Computed values

Within r2SCAN meta-GGA, MgSi₂₃ in Pm3̄n is found to have an ωp of 0.63 eV, a root-mean-square Fermi velocity of 2.55 ×10⁵ m/s and a ρλ of 337 ×10⁻¹⁶ Ω m².
Tl₃Cr₂NpSe₆ in C2/m was studied in r2SCAN+rVV10, where its ωp equals 0.67 eV, its root-mean-square Fermi velocity equals 1.61 ×10⁵ m/s, its ρλ equals 200 ×10⁻¹⁶ Ω m², its lowest Drude plasma frequency equals 0.59 eV, its largest intraband plasma frequency equals 0.79 eV and its resistivity × MFP along the best axis equals 159 ×10⁻¹⁶ Ω m².
Within r2SCAN meta-GGA, ScMg₄Zr₂ in I4/mmm is found to have an ωp of 3.92 eV, a root-mean-square Fermi velocity of 4.12 ×10⁵ m/s, a ρλ of 15.0 ×10⁻¹⁶ Ω m², a lowest Drude plasma frequency of 2.67 eV, a largest intraband plasma frequency of 4.42 eV and a resistivity × MFP along the best axis of 12.1 ×10⁻¹⁶ Ω m².
EuRuRhGe₂ in I4̄m2 was studied in r2SCAN meta-GGA, where its ωp equals 3.53 eV, its root-mean-square Fermi velocity equals 3.79 ×10⁵ m/s, its ρλ equals 16.7 ×10⁻¹⁶ Ω m², its lowest Drude plasma frequency equals 3.12 eV, its largest intraband plasma frequency equals 4.23 eV and its resistivity × MFP along the best axis equals 12.3 ×10⁻¹⁶ Ω m².
Within r2SCAN meta-GGA, SrNiRuB₂ in I4̄m2 is found to have an ωp of 1.72 eV, a root-mean-square Fermi velocity of 3.76 ×10⁵ m/s, a ρλ of 65.9 ×10⁻¹⁶ Ω m², a lowest Drude plasma frequency of 1.18 eV, a largest intraband plasma frequency of 1.94 eV and a resistivity × MFP along the best axis of 53.7 ×10⁻¹⁶ Ω m².
Within r2SCAN meta-GGA, Ca₂LaZn₉ in R3̄m is found to have an ωp of 4.03 eV, a root-mean-square Fermi velocity of 5.26 ×10⁵ m/s, a ρλ of 17.1 ×10⁻¹⁶ Ω m², a lowest Drude plasma frequency of 3.47 eV, a largest intraband plasma frequency of 4.29 eV and a resistivity × MFP along the best axis of 15.8 ×10⁻¹⁶ Ω m².
La2IrS5 in Pbam was studied in r2SCAN meta-GGA, where its ωp equals 1.63 eV, its root-mean-square Fermi velocity equals 2.35 ×10⁵ m/s, its ρλ equals 46.7 ×10⁻¹⁶ Ω m², its lowest Drude plasma frequency equals 1.27 eV, its largest intraband plasma frequency equals 2.14 eV and its resistivity × MFP along the best axis equals 30.4 ×10⁻¹⁶ Ω m².
LaMg₂GeN in Cmcm was studied in r2SCAN meta-GGA, where its ωp equals 1.49 eV, its root-mean-square Fermi velocity equals 4.26 ×10⁵ m/s, its ρλ equals 99.4 ×10⁻¹⁶ Ω m², its lowest Drude plasma frequency equals 0.41 eV, its largest intraband plasma frequency equals 2.06 eV and its resistivity × MFP along the best axis equals 55.6 ×10⁻¹⁶ Ω m².